DFT results

r2SCAN gives ReTiO4 [C2/m] a theoretical density of 7.75 g/cm^3, an energy relative to competing phases of 44 meV/atom and an E_coh of 6.37 eV atom⁻¹.
r2SCAN gives BaSrCu2S3 [R3m] a theoretical density of 4.77 g/cm^3, an energy relative to competing phases of 89 meV/atom and an E_coh of 4.35 eV atom⁻¹.